Computed values

| Compound | Symmetry | Theory | Bulk modulus B [GPa] |
|---|---|---|---|
| Ti3Ni2Al11 | I4/mmm | r²SCAN | 124 |
| YZnGe | P63/mmc | r²SCAN | 85 |